| crystal | symmetry | case | theory | largest spin moment on one atom [μB] |
|---|---|---|---|---|
| MnCs$_{2}$F$_{6}$ | P$\bar{3}$m1, no. 164 | - | DFT (r2SCAN) | 2.781 |
| PrSeCl | P4/nmm, no. 129 | on the lattice of PrTeCl | DFT-PBEsol | 1.969 |